crystal	space group	case	method	remark	result
ordered Hf0.5Zr0.5O2	Pc	S_O, on the O site with 2 Hf + 2 Zr neighbours at a mean 2.19 Å, net spin 0 μB at charge +4 and 1 μB at charge +3, in a metastable form at charge +3	HSE06 hybrid DFT	it has rearranged away from the named sites; one charge is never the lowest (negative U); the carrier changes its orbital on the way; one vibration describes it poorly; such barriers missed their lab check, and real ones can be far lower	Marcus capture barrier (electron capture at charge +4) 0.01 eV
α-cristobalite SiO2(101) with a single-silanol density of 4.9 nm⁻²	-	band of the antisymmetric C-H stretch of CH3 bonded to N (the lower in wavenumber of 2 such; 4 modes per cell) at the reacting site after the step O-SiMe3* + SiH(NMe2)3 → O-SiH(NMe2)2* + SiMe3(NMe2) (earlier: SiMe3(NMe2) binds at O-H and loses NMe2 as HNMe2), 1.6 nm² cell	GGA-PBEsol	such values missed their lab check in r2SCAN+rVV10; the product may have lower forms	harmonic wavenumber (intensity-weighted mean) 2952 cm-1
amorphous ternary oxide containing indium and gallium in a mole ratio of 3 to 1	-	O atom (bonded to 3 In at 2.02 to 2.09 Å), defect-free, quenched sample 7	HSE06 on r²SCAN geometries	such values missed their lab check; a learned potential made the glass	quadrupole coupling C_Q of ¹⁷O 5.81 MHz
SiON wet-etch step in which HF cleaves the Si-O bond of the model cluster Si(NHSiH3)(OSiH3)(OH)-OSiH3 in water	-	3 further explicit waters, etchant at 1 mol/L, associative path	ωB97M-V/SMD//B3LYP-D4	this method missed its lab check	electronic energy of the reactant complex relative to the separated reactants -33.0 kJ/mol
Ge(110), each top Ge atom capped by one H, after adsorption of 2.2 HCl nm⁻²	-	removal of one surface atom as GeCl2(g), 1.36 nm² cell	r²SCAN+rVV10	not checked against measurements; a rebuilt layer, which a real surface needn't reach; an upper bound	removal energy (at the easiest site found, with any ligands taken from the surface) 3.74 eV
periclase (magnesia)	-	B_Mg-F_O associate, charge 0, Cs symmetry, local vibrational mode: the 2nd highest of 2, an asymmetric O-B-O stretch	RPBE at r²SCAN's lattice	its lab check passed, but had no case like this	harmonic wavenumber 811 cm-1
bare AlN(10-10)	-	C atom (in C2H5; bonded to 3 H and C) of the adsorbed product of the step ZnEt2 → ZnEt* + Et*, coverage 1.08 per nm²	HSE06 ΔSCF on r²SCAN+rVV10 geometries	its lab check passed, but had no case like this; the product may have lower forms	core-level C 1s binding energy (from the vacuum level of the adsorbate-free surface, calibrated to one measured line) 289.53 eV
elementary step Si(CH3)3* + * → Si(CH3)2* + CH3* on Co(0001)	-	-	rev-vdW-DF2	this method missed its lab check	activation barrier from the adsorbed reactant 0.39 eV
H2O2* → OOH* + H* on Cp-precovered Rh(111) (1.9 Cp/nm²)	-	1.57 nm² cell	RPBE//rev-vdW-DF2	a reactant or product has no intact minimum; the clean surface's value is doubtful; the clean surface's cell may differ in width; further bonds break past the saddle	energy of the transition state less that on the clean surface, both relative to the gas -0.04 eV
bare GaAs(110)	-	etch step *AsH2 + *AsH → *As + AsH3(g) (AsH3 forming from AsH2 and a neighbouring AsH; once the site has reacted with 3 HCl), 1.35 nm² cell	r²SCAN+rVV10	its k-points omit Γ, so the gap may be too wide; the product's form varies between like surfaces	highest occupied level of the slab (after the step, with any gaseous product gone, relative to vacuum) -6.36 eV; lowest unoccupied level of the slab (after the step, with any gaseous product gone, relative to vacuum) -4.69 eV
amorphous In2O3	-	In atom (bonded to 6 O; 3.69 Å from the defect) at interstitial H (charge -1; as H on metal; nearest metals In at 1.9 Å, In at 2.8 Å, In at 2.8 Å, In at 3.1 Å and In at 3.5 Å)	r2SCAN meta-GGA	such values missed their lab check, which had only other elements; a learned potential made the glass; usually not the lowest form at this charge; the sign means little, as η is near 1	quadrupole coupling C_Q of ¹¹⁵In 74 MHz; field-gradient asymmetry η 0.95
hydroxylated β-Ga2O3(010), with 5.8 terminal OH and 5.8 bridging OH per nm²	-	adsorbed product of the step O-H* + Ti(OiPr)4 → O-Ti(OiPr)3* + iPrOH, coverage 0.73 per nm²	r²SCAN on r²SCAN+rVV10 geometries	the product may have lower forms	shift of the vacuum level by the adsorbate (relative to the adsorbate-free surface) -0.73 eV